Calculated properties

intermetallic Ti₂WMoCo₈ in #156, +1.8% [0001]/[11̄00] shear strain; DFT-r2SCAN (remark: doubtful); electronic density of states near the Fermi level (within about 0.4 eV) 1.089 states/eV per atom; spin polarization near the Fermi level -35.17 %; highest spin magnetic moment among all atomic sites 1.777 μB; energy relative to the unstrained structure 0.820 meV atom⁻¹; stress in shear 1.152 GPa
intermetallic Ta₂NbIr₃Ga₃ in #40; DFT-PBEsol; electronic density of states near the Fermi level (within about 0.4 eV) 0.374 states/eV per atom; energy per atom referenced to the Amm2-ordered phase with 0% unlike pairs -0.056 meV atom⁻¹